[r²SCAN-D4//ωB97X-D3(BJ)] gas-phase ligand exchange Pt(acac)2 + AlH(CH3)2 → PtH(acac) + Al(acac)(CH3)2, acac: acetylacetonate (remark: not checked against measurements): activation enthalpy ΔH‡ at 298 K for the singlet pathway from isolated reactants = -22.4 kJ mol⁻¹
[CCSD(T)//PBE0-D3(BJ)] the gas-phase reaction Ti(NMe2)3(OEt) → Ti(NMe2)3(OH) + C2H4 (remark: not checked against measurements): one-step enthalpy of the transition state relative to the reactants at 298 K = 273.0 kJ mol⁻¹
[PBE0-D3(BJ)] gas-phase reaction ZrEt4 + H2O → ZrEt3(OH) + C2H6 (remark: not checked against measurements; the reactants first form a complex; the barrier from the reactants' complex may be much higher): one-step activation enthalpy at 298 K relative to the separated reactants = -27.2 kJ mol⁻¹, entropy of activation at 298 K and 1 bar (elementary step, from separated reactants) = -182 J/(mol K)
[r²SCAN-D4//PBE0-D3(BJ)] gas-phase reaction SnCl3(O2CH) → SnHCl3 + CO2 (remark: not checked against measurements): one-step enthalpy of the transition state relative to the reactants at 298 K = 152.8 kJ mol⁻¹